## Ga₆AlN₃P₄ [R3m], neutral Va_P center (site 1 of 4), 42-atom cell, from the pure elements
DFT-r2SCAN results
E_f: 2.47 eV

## ordered Mg₂.₅Zn₀.₅Ag [Pbam], neutral Va_Mg center (next to 4 Ag, 8 Mg and 2 Zn), 32-atom cell, from the pure elements
DFT-r2SCAN results
E_f: 0.55 eV

## ordered W₀.₇₅Mo₀.₂₅ [P4/mmm], neutral Hᵢ center, 32-atom cell, from the pure elements
DFT-PBEsol results
E_f: 0.65 eV

## HfMoFe4 [F-43m], neutral Mo vacancy, 24-atom cell, from the pure elements
MS0 results
remark: doubtful
E_f: 1.75 eV